Simulation summary

wurtzite gallium(III) nitride [P6₃mc], Be-Fe pair (Beᵢ–Fe_Ga), charge +2, spin 5/2, about Cs symmetry, nucleus: Ga with 4 N at 1.94 to 1.96 Å, 3.22 Å from the atom with the most spin, mean of 2 alike | HSE | ⁶⁹Ga quadrupolar coupling constant CQ 5.17 MHz | asymmetry parameter η 0.55 | site spin magnetisation (Voronoi-cell integration) 0.009 electrons | l = 0 projected spin population in the atom's PAW sphere 0.002 electrons | p contribution to the site's PAW-sphere spin magnetisation 0.005 electrons | atomic d spin population ρd (PAW sphere) 0.004 electrons
ScAl₇N₈ [Cm], Li at the Al position, ordered compound, not a random alloy, Wyckoff site 2a, 4 × N at d_avg = 1.91 Å | r²SCAN with HSE06 band edges + a polaron self-interaction correction (remark: a lower state may be missing; such peaks were too low in GaN) | vertical emission energy for radiative electron capture by the -1 state 2.72 eV
bare anatase TiO₂(101), reaction Si2Cl6 → SiCl3* + SiCl3* (dissociative adsorption; SiCl3 = trichlorosilyl), 1.16 nm² surface cell | transition-state theory on rev-vdW-DF2//r²SCAN+rVV10 (remark: r2SCAN+rVV10 missed its lab check on barriers) | log10(k/s⁻¹) from the adsorbed state at 300 °C 2.7 | log10(k/s⁻¹) from the adsorbed state at 400 °C 4.3
Cu(hfac)(vtms) adsorbed on Al-terminated θ-CuAl2(001) precovered with 5.5 C2H5 per nm², 1.83 nm² cell, hfac: hexafluoroacetylacetonate, vtms: vinyltrimethylsilane, SiC5H12 | r²SCAN+rVV10//rev-vdW-DF2 (remark: the same calculation in rev-vdW-DF2 missed its lab check on clean surfaces; the surface itself rearranges; it may split as it lands; it binds differently on the clean surface) | change in adsorbate binding energy from the clean surface (positive = weakened, negative = strengthened) 2.65 eV
bare Ru(0001), ordered monolayer of the alcohol C10H5F17O (R-OH → RO* + ½ H2, R = 1H,1H,2H,2H-perfluorodecyl), 3.17 molecules per nm², 2 per cell | optB88-vdW on rev-vdW-DF2 geometries (remark: not checked against measurements; noisy by about 0.05 eV) | surface work function prior to functionalisation 5.32 eV
Cl-covered Au(100) at a coverage of 11.9 Cl atoms/nm², starting from the clean surface, removal of one surface atom as AuCl3(g), surface unit cell of 1.34 nm² | r²SCAN+rVV10 (remark: not checked against measurements; a rebuilt layer, which a real surface needn't reach; an upper bound) | energy required for removal at the least strongly held site found, any ligands being taken from the surface 2.49 eV
Cl-Si(100)(2×1) with one Si-Cl bond on each dimer atom, one impact of a neutral 5 eV Cl atom, normal incidence, impact parameter 1.91 Å to Si (1.2 Å below the top) and 0.14 Å to another Si (2.5 Å below the top), slab at 0 K, depths below the host's highest atom, negative above it | r²SCAN molecular dynamics (remark: one trajectory, not a mean) | slab kinetic energy at 1.3 fs 0.00 eV | slab kinetic energy at 13 fs 0.01 eV | slab kinetic energy at 24.9 fs 0.01 eV | slab kinetic energy at 37.2 fs 0.04 eV | slab kinetic energy at 50 fs 0.20 eV | slab kinetic energy at 62.9 fs 0.44 eV
2H-MoSe2 (P63/mmc) with Cl on 1.56% of the Se sites (5.0×10²⁰ cm⁻³), bulk layered crystal, periodic array of neutral dopants, at the undoped r2SCAN+rVV10 lattice, site symmetry 3m, no spin-orbit coupling | LAK on r²SCAN+rVV10 geometries (remark: not checked against measurements; another form is close in energy, and other methods may prefer it; one dopant per cell can't show mixed charge states) | free-electron density normalized to the dopant density (n/N_dop) 1
monoclinic gallia, Ga-Mg pair (Gaᵢ–Mg_Ga), charge +1, spin 1/2, on the Ga site with 6 O at a mean 2.00 Å, about C1 symmetry, nucleus: O with 3 Ga at 1.82 to 1.84 Å, 1.82 Å from the atom with the most spin | PBEsol on HSE06 geometries (remark: this charge is never the stable one) | isotropic part of the ¹⁷O hyperfine tensor -82.4 MHz | axial component of the ¹⁷O hyperfine tensor, (A∥ − A_iso)/2 -6.47 MHz | oxygen-17 quadrupole coupling constant (QCC) 6.21 MHz | site spin magnetisation (Voronoi-cell integration) 0.051 electrons
In-Ga-Zn oxide (amorphous, 2:1:2 metal atomic ratio), O atom (bonded to 1 In, 1 Ga and 2 Zn; 3.78 Å from the defect) at an O vacancy with one H 2.2 Å away (charge -1; as H on metal; the missing O was bonded to 2 In and 1 Zn; the metals nearest to the vacant site are Zn at 1.7 Å, In at 2.0 Å, In at 2.4 Å, Zn at 2.9 Å and Ga at 3.5 Å) | HSE06 on r²SCAN geometries (remark: such values missed their lab check; a learned potential made the glass; metals trap two of the electrons, and in HSE06 such forms are almost never as stable as charge +1) | C_Q(¹⁷O) -3.22 MHz
vapor-phase conversion of CuI and AlH(CH₃)₂ into CuH and Al(CH₃)₂I by exchange of ligands | collision-limit rate theory on CCSD(T)//ωB97X-D3(BJ) (remark: not checked against measurements; no saddle was found, and the real rate may be far lower; the pair may be trapped as a complex) | upper bound on log10(k∞/cm³ molecule⁻¹ s⁻¹) at 100 °C -10.0 | upper bound on log10(k∞/cm³ molecule⁻¹ s⁻¹) at 200 °C -10.0 | upper bound on log10(k∞/cm³ molecule⁻¹ s⁻¹) at 300 °C -10.0 | upper bound on log10(k∞/cm³ molecule⁻¹ s⁻¹) at 400 °C -9.9
isolated slab with 3 metal-atom layers built from bulk ferroelectric Pca21 ZrO₂ in the (100) orientation, polar axis: c, adsorbates: none | HSE06 on r²SCAN+rVV10 geometries (remark: not checked against measurements; it may have no barrier to the lower form; only metastable) | surface energy per unit area (mean of both faces) 1.8 J m⁻² | energy with respect to the bulk monoclinic (P21/c) phase 1009.4 meV per cation | abs(E_vac(top face) − E_vac(bottom face)) 0.27 eV
W(C₂H₄)Br(ads) → WBr(ads) + C₂H₄(ads) on W(110) | optB88-vdW//rev-vdW-DF2 (remark: the same calculation in rev-vdW-DF2 missed its lab check) | activation energy from the adsorbed reactant 1.49 eV
Co/Si-terminated CoSi₂(110) with one Si atom 1.9 Å below the surface replaced by Ga | BEEF-vdW on rescaled rev-vdW-DF2 geometries (remark: the same calculation in rev-vdW-DF2 missed its lab check on pure metals) | E_subst for Ga replacing Si, with μ(Ga) = E(GaH₃, gas) − (3/2)E(H₂, gas) and μ(Si) = E(solid Si) per atom -0.69 eV | E_seg (vs. equivalent site 3.8 Å deep, negative when this site is preferred) 0.04 eV
CH₂ on acac-precovered Ir(111) (3.1 acac/nm²), 1.61 nm² cell, acac: acetylacetonate | rev-vdW-DF2 (remark: this method missed its lab check on clean surfaces; the layer rearranges into a lower form than its reference; an adsorbed state may be short-lived; the layer has a lower arrangement that the search missed; the search may have missed a lower arrangement of the layer; the clean surface's cell may differ in width) | change in adsorbate binding energy from the clean surface (positive = weakened, negative = strengthened) 0.33 eV
reaction Hf(N(CH3)2)3(Cp)* → Hf(N(CH3)2)3* + (Cp)* on Si-terminated HfSi(210) (axes b < c < a) | optB88-vdW//rev-vdW-DF2 (remark: the same calculation in rev-vdW-DF2 missed its lab check; DFT didn't follow the whole path) | activation energy from the adsorbed reactant 0.46 eV | apparent activation barrier, referenced to the gas-phase reactant -1.30 eV
amorphous gallium-zinc oxide (5:1 Ga:Zn), 11 non-hydroxyl O atoms (those within 4 Å of the defect) at interstitial H (charge +1; as a hydroxyl; nearest metals Ga at 2.4 Å, Ga at 2.4 Å, Ga at 2.5 Å, Ga at 2.9 Å and Zn at 3.1 Å) | r²SCAN (remark: not checked against measurements; a learned potential made the glass; without the cell's charged background, about 0.2 eV higher per unit of positive charge) | average O 1s XPS binding-energy shift (initial-state approximation, referenced to the same atoms without the defect) 0.22 eV
Al(C₂H₅)₂Cl on the mixed aluminum/iridium-terminated IrAl (110) surface | detailed balance with unit sticking on r²SCAN+rVV10//rev-vdW-DF2 (remark: the same calculation in rev-vdW-DF2 missed its lab check on binding energies) | log10(kd/s⁻¹) for desorption at 300 °C -1.9 | log10(kd/s⁻¹) for desorption at 400 °C 1.1
In-Ga-Zn oxide (amorphous, 2:3:1 metal atomic ratio), O atom (bonded to 1 In, 1 Ga and 2 Zn; 3.90 Å from the defect) at interstitial H (charge -1; as a hydroxyl; nearest metals Ga at 2.6 Å, Ga at 2.6 Å, Ga at 2.8 Å, Ga at 3.4 Å and Zn at 3.4 Å) | HSE06 on r²SCAN geometries (remark: such values missed their lab check; a learned potential made the glass; it may ionize in a larger cell; metals trap two of the electrons, and in HSE06 such forms are almost never as stable as charge +1) | C_Q(¹⁷O) -1.23 MHz
F-covered Pd(111) at a coverage of 30.5 F atoms/nm², starting from the clean surface, reaction 1/2 F2(g) → F(surface), surface unit cell of 0.79 nm² | r²SCAN+rVV10 (remark: this method missed its lab check; a rebuilt layer, which a real surface needn't reach; its electronic state is in doubt; r2SCAN+rVV10's magnetism here may be an artefact) | average reaction energy from zero to this coverage -2.13 eV | mean differential reaction energy over the coverage step from 22.9 per nm² to this coverage -2.06 eV
In-Ga-Zn oxide (amorphous, 3:2:1 metal atomic ratio), O atom (of a hydroxyl; neighbours Ga at 1.85 Å (which has 4 O), Zn at 2.18 Å (5 O); H at 0.972 Å; 0.97 Å from the defect) at interstitial H (charge +1; as a hydroxyl; nearest metals Ga at 2.4 Å, Zn at 2.5 Å, Ga at 3.1 Å, In at 3.2 Å and Zn at 3.7 Å), 1 eV smearing, energy calibration from the experimental ZnO peak position | LAK with a full core hole on r²SCAN geometries (remark: not checked against measurements; a learned potential made the glass) | cross-section at the top of the only O K-edge NEXAFS peak 1.56 Mb
3C-SiC [F-43m], B on C's site next to B on Si's site, 3C polytype, charge -1, spin 1/2, about C3v symmetry, nucleus: B with 3 C at 1.70 Å, part of the defect, 2.06 Å from the atom with the most spin | PBEsol on HSE06 geometries | ¹¹B isotropic HFCC 11.5 MHz | b(¹¹B) (A∥ = a + 2b) 14.6 MHz | CQ(¹¹B) 1.62 MHz | site spin magnetisation (Voronoi-cell integration) 0.186 electrons
hydroxylated monoclinic HfO2(001), with 7.6 bridging OH per nm², then modified (OH replaced by Br: 5.7 per nm²), recoil ejection of HfBr from the surface, outward-normal kick to the whole HfBr group incl. shared ligands, 4 Hf-O, 1 Hf-Br and 1 Br-Hf bonds to the surface, Hf 2.67 Å below the highest atom, 1.06 nm² cell, 0 K | r²SCAN molecular dynamics (remark: not checked against measurements) | estimated final outward KE of escaped HfBr₂O following a recoil of 16.35 eV 1.48 eV | estimated final outward KE of escaped HfBr₂O following a recoil of 17.4 eV 2.52 eV
pristine (101̄0)-oriented slab of wurtzite-phase ZnO, surface Zn atom (bonded to 3 O, and to O of the adsorbate; level with the adsorbate-free surface's top heavy atom) beside intact adsorbed MoO2Cl2, adsorption density 0.75 nm⁻² | HSE06 ΔSCF on r²SCAN+rVV10 geometries (remark: its lab check passed, but had no case like this; partly dissociated, with a bond stretched by over 18%; its calibration, in a metal, may not carry over; at best metastable, as a reacted form is lower) | BE(Zn 2p3/2) relative to E_vac of the surface prior to adsorption (single-line experimental calibration) 1026.38 eV